{"formula": "N-transfer step from adsorbed CH₃C(CH₂)(CH₃)N to the Mo(110) surface, CH₃C(CH₂)(CH₃)N* → CH₃C(CH₂)CH₃* + N*", "xc": "r2SCAN+rVV10//rev-vdW-DF2", "remark": "the same calculation in rev-vdW-DF2 missed its lab check", "reaction barrier measured from the adsorbed reactant [eV]": 0.67}
{"formula": "the reaction IrO(hfac)* → Ir(hfac)* + O* on Ir(211)", "case": "hfac: hexafluoroacetylacetonate", "xc": "optB88-vdW//rev-vdW-DF2", "remark": "the same calculation in rev-vdW-DF2 missed its lab check", "reaction barrier measured from the adsorbed reactant [eV]": 0.73}
{"formula": "the reaction CH2C(C)CHO* → CH2C(C)CO* + H* on Ru(10-15)", "xc": "r2SCAN+rVV10//rev-vdW-DF2", "remark": "the same calculation in rev-vdW-DF2 missed its lab check", "reaction barrier measured from the adsorbed reactant [eV]": 0.43}
{"formula": "the reaction cyclo[C(CHCH3)CHCHCHCH]* → cyclo[C(CHCH2)CHCHCHCH]* + H* on Rh(211)", "xc": "optB88-vdW//rev-vdW-DF2", "remark": "the same calculation in rev-vdW-DF2 missed its lab check", "reaction barrier measured from the adsorbed reactant [eV]": 0.47, "transition-state energy referenced to the vapour-phase reactant [eV]": -3.09}